Simulation summary

r²SCAN+D3(BJ) gives In2SbBi (P4mm, no. 99) (at 6 GPa) an average volume per atom of 26.2 Å³/atom.